Calculated properties

Task: estimate the LAK on r²SCAN geometries result for a Ga atom (bonded to 4 O; 2.84 Å from the defect) at an O vacancy (charge +2; the missing O was bonded to 3 Ga; nearest metals Ga at 2.4 Å, Ga at 2.7 Å, Ga at 2.8 Å, Ga at 3.0 Å and Ga at 3.0 Å) in amorphous-phase Ga$_{2}$O$_{3}$ (remark: such values missed their lab check; a learned potential made the glass).
Answer: C_Q(⁷¹Ga) 22.3 MHz

Task: estimate the DFT-PBEsol result for Sn_4 supported on the 0.5 ML (2×1) phase of O chemisorbed in the threefold hollows of Mo(110) (most stable configuration found, no reaction with the surface) (remark: the same calculation in r2SCAN+rVV10 missed its lab check; a larger cell may hold a lower, longer shape; the program warned about an electronic state).
Answer: per-atom atomization energy of the supported cluster, to free atoms and the bare surface 3.60 eV

Task: estimate the r²SCAN+rVV10 result for Zn_6 on ML 1T-SnS$_{2}$ (most favorable lying-down configuration) (remark: the flat form isn't level).
Answer: shortest Zn-Zn bond length in the cluster 2.35 angstrom, d$_{min}$(S_surf) 2.34 angstrom, sum of the Bader charges of the cluster atoms 2.22 e, net Hirshfeld spin moment of the cluster 0.0 μ_B and adhesion energy of the cluster to the support, without cluster relaxation energy (positive = attractive) 4.60 eV

Task: estimate the optB88-vdW//rev-vdW-DF2 result for splitting of chemisorbed AlFI$_{2}$ into adsorbed AlFI and an iodine adatom on Al-terminated Ni$_{2}$Al$_{3}$(10$\bar{1}$1) (remark: the same calculation in rev-vdW-DF2 missed its lab check).
Answer: energy barrier for the surface reaction from the adsorbed initial state 0.35 eV and transition-state energy referenced to the vapour-phase reactant -2.51 eV

Q: What does RPBE//rev-vdW-DF2 give for the splitting of surface-bound HCN into surface-bound CN and H on the Al/Co-terminated (110) face of CoAl already carrying 14.3 adsorbed aluminum atoms per square nanometer (0.91 nm² surface supercell) (remark: not checked against measurements)?
A: The ΔE of reaction with adsorbates at infinite separation is -0.45 eV.

Q: What does rev-vdW-DF2 give for the reaction CH3OH* → CH3O* + H* on Ru(0001) precovered with 1.3 cod per nm² (1.59 nm² cell, cod: 1,5-cyclooctadiene) (remark: this method missed its lab check on clean surfaces' barriers)?
A: The energy barrier for the surface reaction from the adsorbed initial state is 0.55 eV and the reverse activation energy relative to the separately adsorbed products is 1.26 eV.

Task: estimate the DFT (LDA) result for (K, Ta) co-doped Ruddlesden-Popper Sr$_{4}$Ti$_{3}$O$_{10}$ (1 K on Sr sites and 1 Ta on Ti sites per 2 formula units) (lowest-energy arrangement found, stress-free, space group C2, axes of the ideal Ruddlesden-Popper cell with a ≤ b) (remark: the same calculation in PBEsol on the r2SCAN+rVV10 structure missed its lab check).
Answer: clamped-ion permittivity ε$_{∞}$,a 5.48, clamped-ion permittivity along the b axis 5.48 and ε$_{∞}$ (E ∥ c) 5.08

Task: estimate the DFT-HSE06 result for the O–S complex (O$_\text{i}$–S$_\text{O}$) in quartz (SiO$_{2}$) (space group P3$_{2}$21) (most favourable atomic arrangement for each defect charge) (remark: it may have changed its form; not checked against measurements).
Answer: formation enthalpy change of the defect in charge state -2 with -2% equibiaxial strain in the (001) plane, Fermi energy at the valence-band edge 483 meV

Task: estimate the r²SCAN+rVV10 result for the band of the symmetric Mo-O stretch of O bonded to Mo (one mode per cell) at the reacting site after the step O-H* + MoO2Cl2 → O-MoO2Cl* + HCl on OH-modified Si(111) with one Si–OH bond at every surface Si atom (1.2 nm² supercell) (remark: an idealized termination; the product may have lower forms).
Answer: avg. bond length (stretching bonds) 1.698 angstrom and Cartesian IFC between the bonded atoms in the bond direction 46.6 eV/Å²

Task: estimate the r²SCAN+rVV10 result for the reaction Ge-Se + H2O → Ge-OH + H-Se of one molecule with one Ge-Se bond in amorphous GeSe2 (at one 2.4 Å bond picked as typical, with the attacked Ge bonded to 4 Se, and the leaving Se to 2 Ge at an angle of 101° to the bond) (remark: a learned potential made the glass).
Answer: zero-point energy correction to the pre-reaction complex energy (relative to the free gas and the empty glass) 0.05 eV and zero-point energy correction to the reaction energy (relative to the free gas and the empty glass) -0.02 eV

Task: estimate the r²SCAN+rVV10 result for the etch step *RuF2 + *F → RuF3(g) (the Ru is an adatom, and takes F from the terrace) on RuAl(110) with 1.0 F per nm² on its terrace (1.00 nm² cell) (remark: r2SCAN+rVV10's magnetism here may be an artefact).
Answer: Bader charge of the reacting Al at the TS 1.83 e and Bader charge of the reacting F at the TS -0.71 e

Q: What does PBEsol ΔSCF on HSE06 geometries give for a Zn atom (bonded to 4 O at 1.97 to 2.18 Å; 4.5 Å from the defect's centre; 0.9 Å into the amorphous InGaZnO4 from the interface) at an O vacancy with 2 N in place of 2 O beside it (charge +6; 4.0 Å into the amorphous InGaZnO4 from the interface) in a stack of amorphous InGaZnO$_{4}$ with an amorphous SiO$_{2}$ overlayer (model #2) (remark: atoms' shifts narrowly missed their lab check; one small model of the interface; includes a wider rearrangement of the stack; an unsure alignment; atoms move off their sites; the defect has rebonded away from its first site; a final state kept from drawing electrons into an empty level)?
A: The change in the same atom's Zn 2p binding energy on introducing the defect is 1.47 eV, the Zn 2p chemical shift due to initial-state effects, relative to the same atom in the defect-free system is 1.39 eV and the core-hole screening contribution to the Zn 2p shift with respect to the same atom in the absence of the defect is 0.08 eV.